Simulation summary

With r2SCAN meta-GGA, we obtain for ScRu₂Be₂ intermetallic (space group P4/mbm, No. 127) a mean Bader atomic volume of scandium of 9.5 Å3, a mean Bader atomic volume of ruthenium of 23.2 Å3 and a mean Bader atomic volume of beryllium of 2.8 Å3.
With r²SCAN+rVV10, we obtain for Cs₂SiSeS₂ (space group C2/m, No. 12) a mean Bader atomic volume of cesium of 39.1 Å3, a mean Bader atomic volume of silicon of 6.8 Å3, a mean Bader atomic volume of selenium of 43.7 Å3 and a mean Bader atomic volume of sulfur of 36.3 Å3.
Calculations on vacancy-ordered double perovskite Cs₂TiBr₆ with r²SCAN+rVV10 yield a mean Bader atomic volume of cesium of 36.1 Å3, a mean Bader atomic volume of titanium of 9.1 Å3 and a mean Bader atomic volume of bromine of 36.2 Å3.
With r2SCAN meta-GGA, we obtain for CaNi₂Si₃ (calcium nickel silicide) (space group C2/m, No. 12) a mean Bader atomic volume of calcium of 12.2 Å3, a mean Bader atomic volume of nickel of 14.4 Å3 and a mean Bader atomic volume of silicon of 15.4 Å3.
With r2SCAN meta-GGA, we obtain for ZrPd₈Al₂ intermetallic (space group Immm, No. 71) a mean Bader atomic volume of zirconium of 12.3 Å3, a mean Bader atomic volume of palladium of 18.2 Å3 and a mean Bader atomic volume of aluminum of 6.3 Å3.
Calculations on RhPt₃Cu intermetallic (space group P2₁/m, No. 11) with r2SCAN meta-GGA yield a mean Bader atomic volume of rhodium of 13.7 Å3, a mean Bader atomic volume of platinum of 16.1 Å3 and a mean Bader atomic volume of copper of 10.1 Å3.
With r2SCAN meta-GGA, we obtain for La₄Pd₂Ag₅ intermetallic (space group P2/m, No. 10) a mean Bader atomic volume of lanthanum of 23.3 Å3, a mean Bader atomic volume of palladium of 23.5 Å3 and a mean Bader atomic volume of silver of 26.9 Å3.
Calculations on quaternary Heusler MnCoNiSn (space group F-43m, No. 216) with r2SCAN meta-GGA yield a mean Bader atomic volume of manganese of 11.4 Å3, a mean Bader atomic volume of cobalt of 13.1 Å3, a mean Bader atomic volume of nickel of 13.5 Å3 and a mean Bader atomic volume of tin of 17.1 Å3.
Calculations on Hf₂Mo₃Si (hafnium molybdenum silicide) (space group P6₃/mmc, No. 194) with r2SCAN meta-GGA yield a mean Bader atomic volume of hafnium of 14.8 Å3, a mean Bader atomic volume of molybdenum of 18.5 Å3 and a mean Bader atomic volume of silicon of 17.7 Å3.
Calculations on LiNp₅S₈ (lithium neptunium sulfide) (space group P1, No. 1) with r2SCAN meta-GGA yield a mean Bader atomic volume of lithium of 4.3 Å3, a mean Bader atomic volume of neptunium of 20.0 Å3 and a mean Bader atomic volume of sulfur of 25.2 Å3.
With r2SCAN meta-GGA, we obtain for Hf₂TiPd₂Al₅ intermetallic (space group P4/mbm, No. 127) a mean Bader atomic volume of hafnium of 15.8 Å3, a mean Bader atomic volume of titanium of 13.7 Å3, a mean Bader atomic volume of palladium of 26.1 Å3 and a mean Bader atomic volume of aluminum of 14.1 Å3.
With r²SCAN+rVV10, we obtain for RbAg₂AsS₄ (space group I222, No. 23) a mean Bader atomic volume of rubidium of 24.8 Å3, a mean Bader atomic volume of silver of 22.2 Å3, a mean Bader atomic volume of arsenic of 14.2 Å3 and a mean Bader atomic volume of sulfur of 27.2 Å3.
Calculations on RbCdP (rubidium cadmium phosphide) (space group P6₃/mmc, No. 194) with r²SCAN+rVV10 yield a mean Bader atomic volume of rubidium of 28.5 Å3, a mean Bader atomic volume of cadmium of 25.4 Å3 and a mean Bader atomic volume of phosphorus of 34.3 Å3.
Calculations on ordered Ra₂CuO₂I₀.₅Br₀.₅ (space group P2/m, No. 10) with r²SCAN+rVV10 yield a mean Bader atomic volume of radium of 32.1 Å3, a mean Bader atomic volume of copper of 26.2 Å3, a mean Bader atomic volume of oxygen of 18.0 Å3, a mean Bader atomic volume of iodine of 49.3 Å3 and a mean Bader atomic volume of bromine of 42.6 Å3.
With r2SCAN meta-GGA, we obtain for Ca₅Co₂N₆ (calcium cobalt nitride) (space group C2/c, No. 15) a mean Bader atomic volume of calcium of 12.9 Å3, a mean Bader atomic volume of cobalt of 9.6 Å3 and a mean Bader atomic volume of nitrogen of 17.2 Å3.
With r²SCAN+U+rVV10, we obtain for Sr₂CuO₂Br₂ (space group I4/mmm, No. 139) a mean Bader atomic volume of strontium of 16.8 Å3, a mean Bader atomic volume of copper of 10.1 Å3, a mean Bader atomic volume of oxygen of 12.7 Å3 and a mean Bader atomic volume of bromine of 33.3 Å3.
With r²SCAN+rVV10, we obtain for Cs₃P₇ (cesium phosphide) (space group P4₁, No. 76) a mean Bader atomic volume of cesium of 40.5 Å3 and a mean Bader atomic volume of phosphorus of 29.5 Å3.
Calculations on Ni₈GaSi₂ (nickel gallium silicide) (space group C2/m, No. 12) with r2SCAN meta-GGA yield a mean Bader atomic volume of nickel of 10.9 Å3, a mean Bader atomic volume of gallium of 11.5 Å3 and a mean Bader atomic volume of silicon of 10.1 Å3.
With r2SCAN meta-GGA, we obtain for Mg6RhSn2 (space group P-62m) a mean Bader atomic volume of magnesium of 7.5 Å3, a mean Bader atomic volume of rhodium of 48.6 Å3 and a mean Bader atomic volume of tin of 47.1 Å3.
Calculations on ordered SrAu₃Sn₀.₅Si₀.₅ (space group Pmmn, No. 59) with r2SCAN meta-GGA yield a mean Bader atomic volume of strontium of 20.1 Å3, a mean Bader atomic volume of gold of 27.3 Å3, a mean Bader atomic volume of tin of 20.8 Å3 and a mean Bader atomic volume of silicon of 11.6 Å3.
With r²SCAN+rVV10, we obtain for Sr3P2S8 (space group R-3c) a mean Bader atomic volume of strontium of 19.4 Å3, a mean Bader atomic volume of phosphorus of 10.1 Å3 and a mean Bader atomic volume of sulfur of 32.1 Å3.
Calculations on Ba3Ru(CN)3 (space group P63/m) with r2SCAN meta-GGA yield a mean Bader atomic volume of barium of 28.1 Å3, a mean Bader atomic volume of ruthenium of 27.7 Å3, a mean Bader atomic volume of carbon of 11.1 Å3 and a mean Bader atomic volume of nitrogen of 20.9 Å3.
With r2SCAN meta-GGA, we obtain for Ni₈CuB₂ (nickel copper boride) (space group C2/m, No. 12) a mean Bader atomic volume of nickel of 10.4 Å3, a mean Bader atomic volume of copper of 11.0 Å3 and a mean Bader atomic volume of boron of 7.0 Å3.
Calculations on Nb₂Ni₃B₂ (niobium nickel boride) (space group Cmmm, No. 65) with r2SCAN meta-GGA yield a mean Bader atomic volume of niobium of 11.8 Å3, a mean Bader atomic volume of nickel of 12.2 Å3 and a mean Bader atomic volume of boron of 8.6 Å3.